hafnium gallium antimonide (Hf5GaSb3) (P6_3/mcm) / OFR2 / N(E) within ~0.4 eV of EF 0.406 states/eV per atom